DFT results

Compound & Space group & System & Method & Remark & Result \\
\hline
ZnLaSn & P4/nmm & - & hybrid DFT (HSE06) & doubtful: it includes the strain energy of another functional's geometry & formation energy per atom -0.7 eV atom⁻¹ \\
Ag₂HgSiS₂Se₂ & Fmm2 & - & DFT-PBEsol & - & frequency of the lowest Γ-point optical mode (negative values denote imaginary frequencies) 14.13 cm⁻¹ \\
Ti₂Sn & I4/mmm & shear strain of +3.6% between the [001] and [100] directions & r²SCAN+SOC & - & density of states within about 0.2 eV of the Fermi energy 1.065 states/eV per atom; mean carrier speed at the Fermi energy 1.869 10⁵ m/s; strain energy 7.066 meV/atom; τ 3.442 GPa \\
ordered Sr₀.₅Ba₀.₅S₀.₅Se₀.₅ & R3m & - & DFT-PBEsol & - & volume 31 Å^3/atom \\
ZnSnPAs & I2₁2₁2₁ & - & DFT-PBEsol & - & volume 24 Å^3/atom \\
HgZrF₆ & R-3 & - & r²SCANh+SOC & - & calculated Eg (direct) 5.894 eV \\
In4LaY & F-43m & - & PET-MAD-S 1.6 (machine-learned potential) & - & Hill-averaged shear modulus GH 31.99 GPa; Hill-averaged Young's modulus 81.80 GPa; elastic stiffness coefficient c11 112.9 GPa; elastic stiffness coefficient c12 35.82 GPa; elastic stiffness coefficient c44 28.25 GPa; νH 0.278 \\
Rb₂MgI₃Cl & Immm & - & r²SCAN+D3(BJ)-ATM & - & static dielectric constant ε0 8 \\
LaBiO₂Se & P2₁/m & +3% uniaxial deformation along [001], cell otherwise fixed & DFT (r2SCAN) & - & calculated band gap Eg 2.5 eV \\
LaNi2As2 & Fmmm & - & r²SCAN+rVV10 & - & density of states within about 0.4 eV of the Fermi energy 0.495 states/eV per atom \\
Hf₂Si (dihafnium silicide) & I4/mcm & uniaxial strain ∥ [110]: -2% & DFT-PBEsol & - & volume 18 Å^3/atom \\
MgZr₃N & Pmmm & -3.6% uniaxial deformation along [100], cell otherwise fixed & hybrid DFT (HSE06) & - & calculated band gap Eg 0.0 eV \\
TaNb₂Cr₂Mo & Cmmm & (010) in-plane biaxial strain of +1.2% & DFT (LDA) & - & volume 15 Å^3/atom \\
Fe₃PdC & Pm-3m & - & MS-PBEl & - & magnetic moment 1.7 μB/atom \\
ordered Ge₀.₅Si₀.₅C & P-6m2 & +1% uniaxial deformation along [11-20], cell otherwise fixed & HSE06+D3(BJ) & - & calculated Eg (direct) 2.293 eV; strain energy 2.265 meV/atom; tension-positive uniaxial stress 5.200 GPa \\
ordered Sr₀.₅Ca₀.₅I₂ & Cmmm & - & DFT-PBEsol & - & formation energy per atom -1.8 eV atom⁻¹ \\
LaCo₂Sb₂ & Fmmm & - & DFT (r2SCAN) & - & calculated band gap Eg 0.0 eV \\
CaYAg₂Ge₂ & P-3m1 & - & PET-OMat-S (machine-learned potential) & - & Hill-averaged shear modulus GH 32.47 GPa; Hill-averaged Young's modulus 82.32 GPa; elastic stiffness coefficient c11 130.5 GPa; elastic stiffness coefficient c12 42.42 GPa; elastic stiffness coefficient c13 40.70 GPa; elastic stiffness coefficient c33 61.18 GPa \\
SC16 gallium(III) arsenide & - & (111) in-plane biaxial strain of +0.75% & DFT (r2SCAN) & - & strain energy 1.075 meV/atom; mean in-plane normal stress in the tension-positive convention 1.094 GPa \\
PtNi₂Si₂ & P4/mbm & - & DFT (r2SCAN) & - & phonon-limited basal-plane resistivity at 300 K 24.61 uOhm cm; phonon-limited electrical resistivity ρc at 300 K 29.18 uOhm cm; EPC constant λ 0.172; electron mean free path at 300 K 15.51 nm \\
ordered Ge₀.₃Si₀.₇ & R3m & (0001) in-plane biaxial strain of +0.75% & hybrid DFT (HSE06) & - & volume 21 Å^3/atom \\
AuAg₃In₂ & Pm & - & SOGGA11 & - & formation energy per atom -0.1 eV atom⁻¹ \\
Lu₅YO₉ & P31m & - & r²SCAN+D3(BJ) & - & volume 13 Å^3/atom \\
CaIn₂S₃O & Cm & - & DFT (r2SCAN) & - & frequency of the lowest Γ-point optical mode (negative values denote imaginary frequencies) 77.04 cm⁻¹; one-third of the trace of the high-frequency dielectric tensor 5.252; long-wavelength refractive index n∞ averaged over polarisation directions 2.292 \\